DFT results

When the F_O–Sn_Hf complex in baddeleyite-type hafnium dioxide (charge -1, on the O site with 3 Hf at 2.04 to 2.14 Å) is calculated with r2SCAN meta-GGA (remark: such values missed their lab check, which had only other elements; the frozen core may make Hf's shifts 10 to 20% too large), the defect-induced change in the 4f binding energy of one hafnium atom 2.8 Å from the center of the defect (initial-state model, relative to the perfect crystal) is -0.03 eV, the defect-induced change in the 4f binding energy of one hafnium atom 3.1 Å from the center of the defect (initial-state model, relative to the perfect crystal) is 0.03 eV and the initial-state Hf 4f core-level binding-energy shift relative to the perfect crystal, averaged over 2 atoms 3.4 Å from the defect center is -0.33 eV.
We ran r2SCAN meta-GGA on the Si_Hf–V_O complex in ordered Hf0.5Zr0.5O2 (space group Pc) (polar orthorhombic phase, Hf and Zr in alternate (001) planes, charge 0, on the O site with 2 Hf at 2.04 to 2.13 Å and 1 Zr at 2.17 Å) (remark: such values missed their lab check, which had only other elements; the frozen core may make Hf's shifts 10 to 20% too large) and found that its defect-induced change in the 4f binding energy of one hafnium atom 2.9 Å from the center of the defect (initial-state model, relative to the perfect crystal) is 0.15 eV.